AM05 run on TiN finished: average DOS within approximately ±0.2 eV of the Fermi level = 0.403 states/eV per atom, mean carrier speed at the Fermi energy = 7.323 10⁵ m/s